Simulation summary

| Compound | Symmetry | Case | Functional | Remark | Surface energy [J/m2] |
|---|---|---|---|---|---|
| Al$_{6}$TaHf (1 1 2) surface | P4/mmm, #123 | - | r²SCAN | - | 1.74 |
| ScBiO$_{3}$ (01-12) surface | R3c, #161 | - | r²SCAN | - | 0.75 |
| Hf$_{3}$B$_{4}$Se (0001) surface | P-6m2, #187 | - | r²SCAN | - | 1.18 |
| orthorhombic HgGa<sub>2</sub>GeP<sub>4</sub> (100) surface | Pmn2<sub>1</sub> | - | r²SCAN | - | 0.66 |
| γ-In2Se3 | P61 | (0001) surface | r²SCAN+rVV10 | perhaps lowered by a distortion | 0.37 |
| Sr3PbO4 | Pm-3m | (310) surface | r²SCAN | - | 0.67 |
| SnRh (1 0 0) surface | P2$_{1}$3, #198 | - | r²SCAN | - | 1.10 |
| HgAgPd$_{2}$ (3 0 1) surface | I4/mmm, #139 | - | GGA-PBEsol | - | 1.39 |